the reaction Ru(EtCp)2(g) + 14 NH3(g) → Ru(s) + 14 HCN(g) + 23 H2(g) by CCSD(T) with measured sublimation enthalpies => ΔrH(298 K) 24.71 eV
Cr(CO)6 adsorbed on β-Si3N4(0001) with 6.0 NH2 and 6.0 NH per nm², coverage 0.67 per nm², intact by r2SCAN+rVV10 => total Bader charge summed over the adsorbate atoms, net of nuclear charge -0.03 e, ΔE_vac on adsorption 0.12 eV
gaseous F3NO, name: trifluoramine oxide by PBE0-D3(BJ)//ωB97X-D3(BJ) (remark: not checked against measurements) => vertical ionisation energy (VIE) 14.09 eV, adiabatic ionisation potential (AIP) for forming the cation as weakly bound fragments 12.50 eV, adiabatic electron affinity (EA_a) 2.78 eV, vertical detachment energy of the anion 5.35 eV
removal of one fluorine atom from an isolated HfF2(NH2) molecule to leave HfF(NH2) by B2GP-PLYP-D3(BJ)//ωB97X-D3(BJ) (remark: not checked against measurements; the spin-orbit correction may lower a closed shell slightly too much) => bond strength (BDE, 0 K) 6.74 eV
molybdenum [Im-3m], [111] tensile test under a steady hydrostatic tensile preload of 2 GPa, otherwise free to deform, stress and strain zeroed after preloading by RPBE => true stress at 15% tensile strain 22.5 GPa, true stress at 17.5% tensile strain 24.9 GPa, true stress at 20% tensile strain 26.8 GPa
amorphous indium gallium zinc oxide with an atomic ratio of In:Ga:Zn = 1:4:1, O vacancy holding one H (charge 0; as H on metal; the missing O was bonded to 1 In and 3 Ga; nearest metals Ga at 1.8 Å, Ga at 2.0 Å, Ga at 2.4 Å, In at 2.5 Å and Ga at 3.3 Å) by HSE06 on r2SCAN geometries (remark: not checked against measurements; a learned potential made the glass; this form is never the stable one in HSE06) => standard deviation of the complete electron paramagnetic resonance line shape from hyperfine coupling to indium, gallium and hydrogen nuclei 99.1 mT, overall ESR hyperfine broadening from In, Ga and H nuclei (standard deviation σ, single dominant nucleus excluded) 19.0 mT, unpaired-spin participation ratio relative to the cell size (about 170 atoms) 0.030
amorphous In-Ga-Zn oxide (In:Ga:Zn = 1:2:1), O atom (bonded to 2 Ga and 1 Zn; 2.77 Å from the defect) (the lower in coupling of 2 such) at an O vacancy holding one H (charge -1; as H on metal; the missing O was bonded to 1 In, 1 Ga and 1 Zn; nearest metals Ga at 1.7 Å, In at 2.1 Å, Zn at 2.5 Å, Ga at 2.9 Å and Ga at 3.1 Å) by r2SCAN (remark: such values missed their lab check; a learned potential made the glass; it may ionize in a larger cell; metals trap two of the electrons, and in HSE06 such forms are almost never as stable as charge +1) => ¹⁷O QCC (C_Q) -3.20 MHz, quadrupolar asymmetry parameter ηQ 0.73
single H adatom on a freestanding 1T-HfSe2 monolayer by HSE06 (remark: a carrier spreads over the cell; such sites, shapes and spins missed their lab check) => total spin magnetization for charge state 0 1 Bohr magnetons, d(H–Se) to the nearest neighbour at q = 0 1.46 Å, out-of-plane height of H above the monolayer's outer atomic plane in the 0 charge state 1.33 Å, Bader partial charge on the H atom, cell charge 0 -0.01 e
free-standing rutile (P42/mnm) SnO2(110) slab with 8 cation layers, no adsorbates by r2SCAN+rVV10 (remark: this method missed its lab check) => Δd_1,2/d_bulk (cation layers counted from the surface, average of both surfaces) 1.3 %, Δd_2,3/d_bulk (cation layers counted from the surface, average of both surfaces) -0.1 %, Δd_3,4/d_bulk (cation layers counted from the surface, average of both surfaces) 0.0 %, Δd_4,5/d_bulk (cation layers counted from the surface, average of both surfaces) 0.0 %
RhSi [Pnma] by PBEsol (remark: not checked against measurements) => Schottky defect formation energy per formula unit, non-interacting defects 4.44 eV, energy to form two complementary antisites, unbound and far apart 6.03 eV, Rh Frenkel defect formation energy per pair, non-interacting limit 5.32 eV, Si Frenkel defect formation energy per pair, non-interacting limit 5.29 eV
low-cristobalite SiO2(101) carrying 4.9 single silanol (≡Si–OH) sites per nm², etch step (*O)3SnF + H2O(g) → (*O)2SnF(OH)···*OH (H2O adding across the Sn-O back bond; Sn in place of the reacting Si atom), periodic slab with a lateral area of 1.63 nm² by r2SCAN+rVV10 (remark: charges from the smooth valence density) => total Bader charge of the gas-derived atoms at the transition state 0.08 e, net Bader charge on the atoms originating from the gas, with the products adsorbed 0.12 e
Si dangling bond (backed by two N and one O) with added SH near the interface of Si4O5N2 on Si(001), within non-crystalline Si4O5N2, 1.9 Å from interface no. 1 by HSE06 (remark: one site in one model; the site was built around H, so may be tight; a lower structure may be missing; not checked against measurements) => passivation reaction energy (negative if exothermic) exchanging atoms with orthorhombic S8 and H2 molecules (Fermi level at mid-gap of Si) -1.46 eV, E(products) − E(reactants) for passivation by H2S yielding 1/2 H2, with εF at silicon midgap -1.04 eV